Simulation summary

- Zr4FeCo in I422: DFT-HSE06 DOS near E$_{F}$ (about ±0.4 eV) 0.638 states/eV per atom
- trigonal Co$_{2}$Al$_{2}$Ge in #164: rSCAN DOS near E$_{F}$ (about ±0.4 eV) 0.590 states/eV per atom